Calculated properties

AlN(0001) with 3/4 ML of F (1 ML = one per top-layer Al atom), surface Al atom (bonded to 3 N, and to N of the adsorbate; 1.7 Å below the adsorbate-free surface's top heavy atom) beside intact adsorbed HNMe2, areal coverage of 1.00 per square nanometer
functional: r2SCAN ΔSCF on r2SCAN+rVV10 geometries
remark: its lab check passed, but had no case like this; the slab has an unscreened polarization field; the slab's own field lowers the top's lines by roughly 0.55 eV against the substrate's; its calibration, in a metal, may not carry over; a bond of the surface opens
Al 2p3/2 core ionization energy (relative to the vacuum level of the surface with no adsorbate, calibrated using one experimental peak): 80.14 eV

reaction Cu(P(CH3)3)Cp(g) + 17/2 H2O2(g) → Cu(s) + P(CH3)3(g) + CO2(g) + 4 CO(g) + 11 H2O(g)
functional: CCSD(T) with measured sublimation enthalpies
Δ_rH(298 K): -25.66 eV

amorphous InGaZnO_x (In/Ga/Zn molar ratio 1/4/1), Zn atom (bonded to 4 O; 2.42 Å from the defect) at an O vacancy holding two H (charge +2; as one H on metal and a hydroxyl; the missing O was bonded to 2 Ga and 1 Zn; nearest metals Ga at 1.9 Å, Ga at 2.2 Å, Zn at 2.6 Å, Ga at 3.0 Å and Ga at 3.6 Å)
functional: LAK on r2SCAN geometries
remark: such values missed their lab check; a learned potential made the glass
zinc-67 quadrupolar coupling C_Q: 22.1 MHz

aqueous-phase oxidation of Si(SiH₃)F₂-SiH₃ (a model cluster for silicon) by HO₂⁻ at the Si-Si bond, explicit solvation by 4 extra waters, 1 molar etchant, oxidation in more than one elementary step
functional: LC-ωPBE-D3(BJ)/SMD//B3LYP-D4
remark: this method missed its lab check
complexation free energy at 25 °C (reactant complex minus separated reactants): 21.4 kJ/mol
Gibbs free energy of the intermediate (adduct) relative to the separated reactants at 25 °C: -42.6 kJ/mol
free energy of the second transition state (Si–O bond forming, Si–Si and O–O bonds breaking, hydrogen transfer) with respect to the isolated reactants at 25 °C: 6.8 kJ/mol
Gibbs free energy change from the separated reactants to the product complex at 25 °C: -583.3 kJ/mol

reconstructed F-terminated a-Al₂O₃ surface, one impact of a neutral 15 eV Ar atom, at normal incidence, aiming point 0.1 Å from the highest-lying atom (F), impact line 0.07 Å from F 1.3 Å higher than the top and 0.98 Å from Al at the top, slab temperature 0 K
functional: r2SCAN+rVV10 on r2SCAN geometries
remark: not checked against measurements; one trajectory, not a mean; a learned potential made the glass
permanent energy change of the relaxed substrate and any sputtered or scattered species at rest, referenced to the unbombarded substrate and free projectile: 1.34 eV

clean rutile SnO₂ (110) surface, ordered monolayer of the sulfonic acid C4H10O3S (R-SO3H → RSO3* + H*, R = butyl, H* on a surface anion)
functional: r2SCAN+rVV10 on rev-vdW-DF2 geometries
remark: not checked against measurements; sensitive to the slab's thickness; a small difference, which magnifies errors
reaction energy ΔE_r per molecule inserted into the monolayer (from 2.33 to 3.11 molecules/nm², negative if downhill): -1.9 eV

I-doped 2H-MoSe₂ (P63/mmc) with 2.08% of Se sites substituted (6.7×10²⁰ cm⁻³), layered crystal in bulk form, ordered neutral dopants, lattice vectors from the r2SCAN+rVV10-relaxed undoped crystal
functional: r2SCAN on r2SCAN+rVV10 geometries
remark: not checked against measurements
(E_F − E_CBM)_SOC − (E_F − E_CBM)_noSOC for the rigid-band pristine host with the same number of electrons: -0.001 eV

monoclinic HfO₂ (space group P2₁/c), Sn_Hf-Ta_Hf complex, N↑ − N↓ equivalent to 1 μB at q = -2 and 2 μB at q = -3
functional: HISS
remark: the pair isn't bound at some charges; such values missed their lab check
vertical absorption energy for exciting an electron from the defect at charge -3 to the conduction band: 1.25 eV

Ge(111):H (1 H per top Ge), etch step (*Ge)GeH2Cl + HCl(g) → *GeH + GeH2Cl2(g) (HCl breaking the last Ge-Ge back bond), 1.25 nm² supercell
functional: r2SCAN+rVV10
remark: its k-points omit Γ, so the gap may be too wide
calculated band gap of the thin slab before the reaction step, including surface states: 1.49 eV
calculated HOMO–LUMO gap of the thin slab at the transition state, including surface states: 1.20 eV
calculated thin-slab band gap including surface states after the reaction step and removal of any gaseous product: 1.49 eV

amorphous InGaZnO4 of low density (5.24 g/cm³), O atom (of those within 4 Å) whose 1s level changes most at an O vacancy holding one H (charge -1; with two electrons trapped on metals)
functional: LAK on r2SCAN geometries
remark: such values missed their lab check; a learned potential made the glass; some sites may ionize in a larger cell; some sites include a lasting rearrangement of the glass; most sites are probably less stable than at charge +1
mean absolute ¹⁷O NQCC (C_Q) for the 4 sites with a first coordination shell of 2 In and 1 Ga: 4.71 MHz
mean absolute ¹⁷O NQCC (C_Q) for the 4 sites with a first coordination shell of 2 In and 2 Zn: 2.33 MHz
magnitude of the ¹⁷O quadrupole coupling constant C_Q (e²qQ/h), mean of 5 sites bonded to 1 In, 1 Ga and 1 Zn: 4.39 MHz

gaseous HfCl2(NEt2), name: dichloro(diethylamido)hafnium
functional: binary-encounter-Bethe (BEB) theory on G0W0 levels//ωB97X-D3(BJ)
remark: not checked against measurements
total electron-impact ionization cross section at 8 eV: 0.192 Å²
total electron-impact ionization cross section at 10 eV: 0.676 Å²
total electron-impact ionization cross section at 12 eV: 1.41 Å²
total electron-impact ionization cross section at 15 eV: 4.52 Å²
total electron-impact ionization cross section at 20 eV: 10.4 Å²
total electron-impact ionization cross section at 30 eV: 18.5 Å²

gas-phase reaction Cr(CO)5(PH3) → Cr(CO)4(PH3) + CO
functional: a collision-limit estimate on ωB97M(2)//PBE0-D3(BJ)
remark: not checked against measurements
upper-bound log10 k(p→∞) at 200 °C, with k in s⁻¹: -2.5
upper-bound log10 k(p→∞) at 300 °C, with k in s⁻¹: 1.2
upper-bound log10 k(p→∞) at 400 °C, with k in s⁻¹: 3.8

gas-phase dissociative electron attachment e⁻ + Mo(CO)(PMe3) → Mo(PMe3)⁻ (as loosely held pieces) + CO
functional: B2GP-PLYP-D3(BJ)//ωB97X-D3(BJ)
remark: not checked against measurements; spin-contaminated
E_th (thermochemical, 0 K): 1.71 eV

α-quartz SiO₂, Ga_Si-Naᵢ complex, charge +1, spin 1/2, about C1 symmetry, nucleus: Si with 4 O at 1.59 to 1.70 Å, 1.7 Å from the atom with the most spin
functional: PBEsol on HSE06 geometries
remark: HSE06, which gave the structure, may spread the hole too far; the isotropic part lacks core polarization
²⁹Si isotropic hyperfine coupling constant: 24.4 MHz
anisotropic ²⁹Si hyperfine constant b (A∥ = a + 2b): -0.45 MHz

Ca-Zr co-doped wurtzite GaN with 16.7% Ca and 16.7% Zr on the cation sites, (0001) thin film under 0% biaxial strain, one quasirandom Ga₃₂Ca₈Zr₈N₄₈ supercell
functional: LDA
remark: not checked against measurements
k_t²: 8.7 %

rhombohedral LaAlO₃ (space group R-3c), Mg_Al-N_O complex, ground-state structure at each charge state q
functional: DD-r2SCAN
remark: rough, as the host's stress is far from linear; not checked against measurements
relaxation volume for q = +4, E_F at the VBM: 21.6 Å³
ΔV_rel (q = +4, E_F = E_C): 16.3 Å³
formation energy shift per percent of tensile biaxial (001) strain, q = +4, at E_F = E_V: -323 meV/%
strain sensitivity of the defect formation energy under [100] uniaxial tensile stress, signed minimum over orientations (q = +4, Fermi level at VBM): -185 meV/%
strain coefficient of the formation energy (tension positive) for uniaxial loading along [100] with free lateral relaxation, most positive over orientations, charge +4, Fermi level at E_V: 107 meV/%